Formula & Symmetry & Theory & Optical absorption per unit volume of a small spherical particle in water between 400 and 700 nm [μm²/μm³] & Optical absorption per unit volume of a small spherical particle in water between 700 and 1350 nm [μm²/μm³] \\
\hline
Fe₄LaP₁₂ & Im3̄, cubic & r2SCAN & 4.4 & 0.75 \\